Computed values

crystal, space group, functional, r2SCAN Eg w/ SOC [eV]
Rb2Sn2O3, "R-3m, #166", r2SCAN with spin–orbit coupling, 1.27